First-principles data

Within r²SCAN, Ge2 Mg1 Pd1 Pt1 in No. 119 is found to have a density of 8.726 g/cm³, a mean distance to the nearest neighbour of 2.592 Å, a lattice constant a of 4.292 Å, a lattice constant c of 9.734 Å and a mean distance from the Mg site to its 16 nearest neighbours of 3.252 Å. Within CHGNet 0.3.0 (machine-learned potential), Al4 Ir1 Rh3 in No. 123 (+2% (110) biaxial strain) is found to have an energy relative to the unstrained cell of 6.589 meV/atom and a mean in-plane stress, positive in tension of 3.773 GPa. Within r2SCAN+SOC, Ga2 La1 Zn4 in No. 65 (under 10 GPa) is found to have a calculated band gap of 0.0 eV. Within r²SCAN, Cu4 Ga1 Y5 in No. 123 (+1.2% uniaxial deformation along [001]) (remark: doubtful) is found to have an energy relative to the unstrained cell of 1.054 meV/atom. Ni3 P4 Pt1 Ti3 in No. 8 was studied in GGA-PBEsol, where its hole mass (harmonic mean over directions) equals 1.272 m_e. Ba1 P2 Ta1 in No. 166 was studied in GGA-PBEsol, where its density of states within about 0.2 eV of the Fermi level equals 0.548 states/eV per atom, its mean Fermi velocity equals 4.290 10⁵ m/s, its shear modulus (Hill average) equals 53.33 GPa, its Young's modulus (Hill average) equals 134.3 GPa, its elastic constant C11 equals 149.4 GPa and its elastic constant C12 equals 44.62 GPa. Heusler MnCo₂Sn (+1.5% (111) biaxial strain) was studied in PBEsol+DMFT, where its largest lasting moment of a d shell in the paramagnet equals 3.552 μB and its largest instantaneous moment of a d shell equals 3.702 μB. Within LDA, Cd5 O1 Se4 in No. 119 is found to have a hole mass (harmonic mean over directions) of 0.109 m_e.